SiC (P63/mmc), (10-10) surface, 9.9 Å film; DFT-PBE; N(E) within ~0.2 eV of E_F 0.414 states/eV per atom
TiTaSi4 (Amm2, orthorhombic); r2SCAN+SOC; N(E) within ~0.2 eV of E_F 0.393 states/eV per atom
MnSSe (P2/m, monoclinic), sheet, layer number N = 1; DFT (LDA); N(E) within ~0.2 eV of E_F 0.466 states/eV per atom; spin polarization ratio near the Fermi energy -41.97 %; maximum local spin moment 2.593 Bohr magnetons
VSi2, (0001) film, approximately 8 Å thick, with Cr on the outermost V sites; DFT-PBEsol; N(E) within ~0.2 eV of E_F 0.723 states/eV per atom
MoP2 (C2/m, monoclinic); DFT-PBE; N(E) within ~0.2 eV of E_F 0.244 states/eV per atom
SrCo2As2 (I4/mmm), (101) surface, 3.7 Å film; DFT-r2SCAN; N(E) within ~0.2 eV of E_F 1.459 states/eV per atom
black As, sheet, number of layers: 4; PBEsol+D3(BJ); N(E) within ~0.2 eV of E_F 0.080 states/eV per atom
Ti2Cd(110) surface (I4/mmm, tetragonal), 10.1 Å thick film; DFT-PBE; N(E) within ~0.2 eV of E_F 1.484 states/eV per atom